Simulation summary

optB88-vdW//rev-vdW-DF2 run on *Si(CH3)2(OC(CH3)(CHC(CH3)(O))) → *acac + *Si(CH3)2 step on molybdenum (110), acac: acetylacetonate (remark: the same calculation in rev-vdW-DF2 missed its lab check) finished: activation energy (E_a) relative to the adsorbed reactant state = 0.10 eV